Calculations on adsorbed CO on bare Pd(111) (intact molecule, surface coverage 0.95 nm^-2) with r2SCAN+rVV10 yield a shortest bond from adsorbate C to surface Pd of 2.05 Å and a largest change in C-O bond length on adsorption of 0.050 Å.